crystal	symmetry	case	theory	remark	surface energy [J/m^2]
Gd2TiO5	Pnma	(110) surface	r2SCAN meta-GGA	-	1.01
Co4OsAl	C2/m	(001) surface	r2SCAN meta-GGA	-	2.50
P4O3S6	P21/m	(11-1)-oriented surface	r2SCAN+rVV10	-	0.14
Pd2SnBi	Pmmn	(012)-oriented surface	r2SCAN+rVV10	-	1.03
Y2MgCu2	P4/mbm	(110)-oriented surface	r2SCAN meta-GGA	-	1.17
Si2BP	I212121	(114)-oriented surface	r2SCAN meta-GGA	-	1.58
MgAl5	P6/mmm	(21-31)-oriented surface	r2SCAN+rVV10	perhaps lowered by a distortion	0.84
K2WO4	C2/m	(11-1)-oriented surface	r2SCAN meta-GGA	-	0.28
inverse Heusler Fe2CoSi	F-43m	(210) surface	r2SCAN meta-GGA	-	2.51
Mg7PdSc16O32	P-43m	(100)-oriented surface	r2SCAN meta-GGA	-	1.18
ZnO	-	(11-20)-oriented surface	r2SCAN+rVV10	-	1.36
Ti4MoC5	P63/mmc	(10-10)-oriented surface	r2SCAN meta-GGA	-	3.16
MoAs	P-6m2	(11-22)-oriented surface	r2SCAN+rVV10	-	2.02
InBF4	Pnma	(110)-oriented surface	r2SCAN+rVV10	perhaps lowered by a distortion	0.19
BaCaBi3	Pnna	(010) surface	r2SCAN+rVV10	perhaps lowered by a distortion	0.56
Hf4Bi3Te	P4mm	(001) surface	r2SCAN+rVV10	-	0.25
FeVTe2	P21/c	(100) surface	r2SCAN+rVV10	-	0.18
MgSnAsP	Cc	(221) surface	r2SCAN meta-GGA	-	0.76
Al2CTe	I-42d	(102)-oriented surface	r2SCAN meta-GGA	-	1.09
Mn5Si3-type Zr5Si3	P63/mcm	(11-22) surface	r2SCAN+rVV10	-	2.12
Sc2Au	Pnma	(012) surface	DFT (PBEsol)	-	1.56
Ba4P2O	Cmce	(001)-oriented surface	r2SCAN+rVV10	-	0.62
Zr4PdGa	P4/mcc	(210)-oriented surface	r2SCAN meta-GGA	-	1.88
Cu3Ga	P63/mmc	(0001)-oriented surface	r2SCAN meta-GGA	-	1.30